DFT results

LAK on r²SCAN geometries predicts that an O atom (bonded to 3 In; 3.46 Å from the defect) at interstitial H (charge -1; as a hydroxyl; nearest metals Zn at 2.5 Å, In at 2.5 Å, In at 2.6 Å, Zn at 2.6 Å and In at 3.6 Å) in underdense amorphous InGaZnO4 of density 5.24 g/cm³ (remark: such values missed their lab check; a learned potential made the glass; metals trap two of the electrons, and in HSE06 such forms are almost never as stable as charge +1; includes a lasting rearrangement of the glass) has a quadrupole coupling C_Q of ¹⁷O of 5.23 MHz.